With r2SCAN+rVV10, we obtain for the (11-20) facet of rhombohedral cesium germanium tribromide (Br-terminated, with CsGeBr beneath) a surface energy σ of 0.18 J m⁻².
Calculations on the (021) facet of BaBi2O5 (Cmcm) (O-terminated, with Ba beneath) with r2SCAN meta-GGA yield a surface energy σ of 0.68 J m⁻².
Calculations on the (100) facet of melilite-type Na2LiBe2F7 (F-terminated, with Na beneath) with r2SCAN meta-GGA yield a surface energy σ of 0.56 J m⁻².
Calculations on the (001) facet of linzhiite (iron disilicide) (Si-terminated, with Fe beneath) with r2SCAN meta-GGA yield a surface energy σ of 2.30 J m⁻².
With r2SCAN meta-GGA, we obtain for the (100) facet of RbVO2(SeO4)·3H2O (P21) (H-terminated, with O and O beneath) a surface energy σ of 0.33 J m⁻².
With r2SCAN meta-GGA, we obtain for the (20-1) facet of YSc2 (C2/m) (terminated by 2 Sc, with Y beneath) a surface energy σ of 1.18 J m⁻².
Calculations on the (001) facet of Sc4ZrN5 (Immm) (terminated by half a layer of ZrN, with ScN beneath) with r2SCAN meta-GGA yield a surface energy σ of 2.18 J m⁻².
With r2SCAN meta-GGA, we obtain for the (010) facet of Ca2ScRuO6 (P21/c) (O-terminated, with O and Ca beneath) a surface energy σ of 1.47 J m⁻².
With r2SCAN meta-GGA, we obtain for the (100) facet of CeHf7O16 (P-1) (O-terminated, with O and 2 O beneath) a surface energy σ of 1.43 J m⁻².
With r2SCAN meta-GGA, we obtain for the (210) facet of FeB-type YbCu (Cu-terminated, with Yb beneath) a surface energy σ of 0.93 J m⁻².
With r2SCAN meta-GGA, we obtain for the (100) surface of Rh3Si4 (Pnma) (ending in Rh over Si) a surface energy σ of 1.79 J m⁻².
With r2SCAN+rVV10, we obtain for the (011) surface of Cs3HgCl5 (Pnma) (ending in Cl over Cl and Cs) a surface energy σ of 0.27 J m⁻².
With r2SCAN meta-GGA, we obtain for the (110) facet of Ti3O3N2 (Cmcm) (terminated by 2 N, with O beneath) a surface energy σ of 0.96 J m⁻².
Calculations on the (110) surface of Ba4AgAuO6 (Cmcm) (ending in Ag over O and 2 Ba) with r2SCAN meta-GGA yield a surface energy σ of 0.77 J m⁻².
Calculations on the (20-3) facet of bismuth diselenide (C2/m) (Se-terminated, with Se and Se beneath) with r2SCAN+rVV10 yield a surface energy σ of 0.54 J m⁻².
Calculations on the (100) facet of La2HfSe5 (Pnma) (Se-terminated, with Se and 2 La beneath) with r2SCAN meta-GGA yield a surface energy σ of 0.77 J m⁻².
With r2SCAN meta-GGA, we obtain for the (001) facet of FePSe (P21/c) (P-terminated, with Se beneath) a surface energy σ of 0.83 J m⁻².
Calculations on the (-212) facet of Pd13B2 (P-1) (Pd13B2-terminated, with Pd13B2 beneath) with r2SCAN meta-GGA yield a surface energy σ of 1.66 J m⁻².
With r2SCAN meta-GGA, we obtain for the (2-1-12) facet of NiCoAsO6 (P-31c) (terminated by half a layer of NiO2, with 2 O beneath) a surface energy σ of 1.14 J m⁻².
With r2SCAN meta-GGA, we obtain for the (101) facet of YRh2Si2 (I4/mmm) (terminated by half a layer of Y, with Rh beneath) a surface energy σ of 2.12 J m⁻².
With r2SCAN+U, we obtain for the (110) facet of vanadium dioxide (P4/ncc) (terminated by 2 O, with VO beneath) a surface energy σ of 0.76 J m⁻².
Calculations on the (100) facet of Ti2Se (Pnnm) (Se-terminated, with TiSe beneath) with r2SCAN meta-GGA yield a surface energy σ of 1.13 J m⁻².
With r2SCAN meta-GGA, we obtain for the (001) facet of Sc3IrO (Cmcm) (terminated by half a layer of O, with Sc beneath) a surface energy σ of 1.46 J m⁻².
Calculations on the (100) surface of YTiSi (P4/nmm) (ending in YTiSi over YTiSi) with r2SCAN meta-GGA yield a surface energy σ of 1.67 J m⁻².